- Fm-3m BaS(100) on Pnma GeS(100): r2SCAN+rVV10 with HSE06 band edges valence band offset Ev(BaS) − Ev(GeS) -0.916 eV, conduction band offset Ec(BaS) − Ec(GeS) 0.461 eV
- Ca(100) [Fm-3m] on ScAl3(100) [Pm-3m], fit 2: r2SCAN+rVV10 work of separation 1.62 J/m², minimum distance across the interface d_min 2.97 Å, work function difference (Ca minus ScAl3) -1.61 eV
- OsSb2(101) [Pnnm] on RuSb2(101) [Pnnm]: r2SCAN+rVV10 work of separation 2.90 J/m², minimum distance across the interface d_min 2.66 Å, interface dipole (ID) 0.0806 eV
- RuZn (Pm-3m): DFT (r2SCAN) maximum local moment m_max 1.09 μ_B, magnetization 0.50 T, Fermi-level spin polarization magnitude 49 %, FM stabilisation energy against the most favourable competing order 28 meV per magnetic atom
- F-43m InP(110) on I-42d CdSnP2(110): r2SCAN+rVV10 work of separation 1.64 J/m², minimum distance across the interface d_min 2.52 Å, interface dipole (ID) -0.0417 eV
- InxAl1−xAs (x = 0.75)/In0.3125Al0.6875As0.75P0.25 heterostructure grown on InP(001): HSE06 with spin–orbit coupling conduction band offset Ec(In0.3125Al0.6875As0.75P0.25) − Ec(In0.75Al0.25As) 0.584 eV, valence band offset Ev(In0.75Al0.25As) − Ev(In0.3125Al0.6875As0.75P0.25) 0.253 eV, calculated band gap of In0.75Al0.25As 0.878 eV, calculated band gap of In0.3125Al0.6875As0.75P0.25 1.72 eV
- MgI2(0001) [P-3m1] on Li2S(111) [Fm-3m]: r2SCAN+rVV10 work of separation 0.235 J/m², minimum distance across the interface d_min 3.01 Å, interface dipole (ID) -0.245 eV
- TiN(100) [Fm-3m] on YGe(001) [Cmcm]: r2SCAN+rVV10 work of separation 1.13 J/m², minimum distance across the interface d_min 2.42 Å, work function difference (TiN minus YGe) -0.405 eV
- Pnma CaSnO3(001) on I-42d CuGaSe2(110), fit 2: r2SCAN+rVV10 work of separation 1.12 J/m², minimum distance across the interface d_min 1.90 Å, interface dipole (ID) -0.890 eV
- ZnSe(110) [F-43m] on Bi2Al4O9(100) [Pbam], fit 2: r2SCAN+rVV10 work of separation 0.650 J/m², minimum distance across the interface d_min 1.85 Å, interface dipole (ID) 1.95 eV
- LaTaO4(001) [P2_1/c] with a CdF2(110) [Fm-3m] overlayer, fit 2: r2SCAN+rVV10 with HSE06 band edges valence band offset Ev(CdF2) − Ev(LaTaO4) -2.06 eV, conduction band offset Ec(CdF2) − Ec(LaTaO4) -1.84 eV
- KY4CoNi2C9 (Pmn21): DFT (PBEsol) net magnetic moment μ 0.00 Bohr magnetons per atom
- Sn on InGaAs2(110): DFT (r2SCAN) interfacial energy σ 0.418 J/m²
- R-3m CuGaO2(01-12) on P-3m1 TiS2(0001): r2SCAN+rVV10 with HSE06 band edges valence band offset Ev(CuGaO2) − Ev(TiS2) -0.598 eV, conduction band offset Ec(CuGaO2) − Ec(TiS2) 1.23 eV
- IrO2(100) [P4_2/mnm] on Nb3Au(110) [Pm-3n]: r2SCAN+rVV10 work of separation 5.87 J/m², minimum distance across the interface d_min 1.96 Å, work function difference (IrO2 minus Nb3Au) 1.60 eV
- P-6m2 NbN(10-10) on P63mc BeO(11-20): r2SCAN+rVV10 (remark: this method failed a lab check: work of separation) work of separation 0.381 J/m²
- TaTe4(110) [P4/mcc] on ZnS(110) [F-43m]: r2SCAN+rVV10 (remark: this method failed a lab check: work of separation) work of separation 0.275 J/m²
- MgTiO3(10-14) [R-3] on BaZrO3(110) [Pm-3m]: r2SCAN+rVV10 work of separation 1.39 J/m², minimum distance across the interface d_min 1.78 Å, interface dipole (ID) 0.820 eV
- Al(111) [Fm-3m]/GaF3(0001) [R-3c] Schottky contact: r2SCAN+rVV10 with HSE06 band edges (remark: this method failed a lab check: a barrier's change between two metals on one substrate) ΦBn 1.53 eV, ΦBp 6.23 eV
- Sn(100) [I4_1/amd] on BaZrO3(110) [Pm-3m]: r2SCAN+rVV10 (remark: this method failed a lab check: work of separation) work of separation 0.791 J/m²
- Cu(110) [Fm-3m] on AlSb(110) [F-43m]: r2SCAN+rVV10 minimum distance across the interface d_min 2.47 Å, interface dipole (ID) 0.157 eV
- Si3N4(10-10) [P31c] on PbTiO3(110) [Pm-3m]: r2SCAN+rVV10 work of separation 3.27 J/m², minimum distance across the interface d_min 1.65 Å, interface dipole (ID) 2.44 eV
- AlP(110) [F-43m] on BeTe(110) [F-43m]: r2SCAN+rVV10 work of separation 1.67 J/m², minimum distance across the interface d_min 2.15 Å, interface dipole (ID) 0.0933 eV
- I4/mmm In(001) on 4H SiC(11-20): r2SCAN+rVV10 (remark: this method failed a lab check: work of separation) work of separation 1.63 J/m²